We ran r²SCAN+rVV10 on Cs2Ti2S9 [R3] and found that its hole effective mass along c is 0.58 m₀.
We ran DFT-r2SCAN on Au1 F6 Ir1 [P-1] and found that its mh* at 2° from [101] is 1.2 m₀, its effective hole mass at 13 degrees from the direction perpendicular to the a–c plane is 9.6 m₀ and its mh* at 13° from [10−1] is 33 m₀.
We ran DFT-r2SCAN on CsMoO3(IO3) [Pna21] and found that its hole effective mass along the a axis is 1.7 m₀, its hole effective mass along c is 5.4 m₀ and its hole effective mass along [010] is 7.1 m₀.
We ran r²SCAN+U on F4 K1 Mn1 Rb1 [I4mm] and found that its valence-band hole effective mass within the ab plane is 27 m₀.
We ran r²SCAN+U on Br8 Ce1 Na2 Np1 [P-1] and found that its mh* at 4° from [110] is 11 m₀.
We ran r²SCAN+rVV10 on Ca1 Mg2 Sb2 [P-3m1] and found that its valence-band hole effective mass within the ab plane is 0.75 m₀ and its hole effective mass along c is 0.15 m₀.
We ran DFT-r2SCAN on kyawthuite (bismuth antimonate) and found that its effective mass of holes at 7° to the c-axis is 1.3 m₀, its hole effective mass along [010] is 3.4 m₀ and its hole effective mass mh* at 7° from the (100) normal is 10 m₀.
When Cs2Na2TiTe4 [C222] is calculated with r²SCAN+rVV10, the hole effective mass along [010] is 0.72 m₀, the hole effective mass along the a axis is 1.1 m₀ and the hole effective mass along c is 1.2 m₀.
When Co1 Np3 O12 Rb2 [R-3m] is calculated with DFT-r2SCAN, the valence-band hole effective mass within the ab plane is 29 m₀.
When F7 H1 I1 Tl1 [P-1] is calculated with DFT-r2SCAN, the mh* at 21° from [1−10] is 2.2 m₀, the mh* at 19° from [10−1] is 5.1 m₀ and the mh* at 21° from [101] is 10 m₀.
When BaTi2TeO8 [C2/m] is calculated with DFT-r2SCAN, the mh* at 19° from [10−1] is 1.6 m₀, the hole effective mass along [010] is 1.9 m₀ and the mh* at 12° from [101] is 41 m₀.
We ran DFT-r2SCAN on Hg1 Ho2 O4 [C2/m] and found that its hole effective mass mh* at 13° from the (100) normal is 2.2 m₀, its effective mass of holes at 13° to the c-axis is 4.0 m₀ and its hole effective mass along [010] is 4.4 m₀.